DFT results

Compound; System; Method; Remark; Minimum eigenvalue of ΔPij = Pij(saddle) − ⟨Pij(ground state)⟩, averaged over orientations, P being the elastic dipole tensor (positive for expansion) [eV]; Middle principal value of the elastic dipole difference between the transition state and the orientational average of the ground state, positive for expansion [eV]; Maximum eigenvalue of the elastic dipole difference P_saddle − ⟨Pgs⟩, with ⟨ ⟩ the average over orientations (positive = expansive) [eV]
MgO; O-vacancy-assisted migration of O-site S, path: the lowest for long-range travel, charge 0; DFT (r2SCAN); "a rival form or path lies close; not checked against measurements"; 0.1; 3.5; 22.3